DFT results

bare TiN(100), reaction [C2H5S2]* + Ru(tmm)(CO)3 → [C2H5S2]Ru(tmm)(CO)2* + CO (Ru(tmm)(CO)3 = tricarbonyl(trimethylenemethane)ruthenium) at a full inhibitor layer of 1,2-ethanedithiol (bound by ethanedithiol → C2H5S2* + ½ H2; 3.4 per nm²), less one molecule per cell,, 1.78 nm² cell, gas at 10 Pa by transition-state theory on rev-vdW-DF2//r2SCAN+rVV10 (remark: not checked against measurements; a higher saddle may lie on the way; an unconfirmed saddle; the reference layer relaxed to a lower form; with estimated vibrations) => Arrhenius activation energy of the surface reaction starting from the adsorbed state at 250 °C 1.74 eV, log k (base 10, k in s⁻¹) for the surface reaction from the adsorbed state at 250 °C -3.7, log10 of the reaction probability per impingement at T = 250 °C -16.0
HfO$_{2}$ (amorphous, 6.7 surface F per nm²), reaction [C4H9S]* + MoO2Cl2 → Cl* + [C4H9S]MoO2Cl at a full inhibitor layer of butanethiol (bound by BuSH + F* → C4H9S* + HF; 4.2 per nm²), less one molecule per cell,, cell footprint 1.19 nm², gas pressure set to 10 Pa by transition-state theory on HSE06-D3(BJ)//r2SCAN+rVV10 (remark: not checked against measurements; from a constrained structure, not a true saddle; one patch of a glass that a learned potential made; the slab has a lower form; the true top may be higher; with estimated vibrations) => Arrhenius activation energy of the surface reaction starting from the adsorbed state at 400 °C 0.71 eV, log k (base 10, k in s⁻¹) for the surface reaction from the adsorbed state at 400 °C 7.9, log10 of the reaction probability per impingement at T = 400 °C -2.4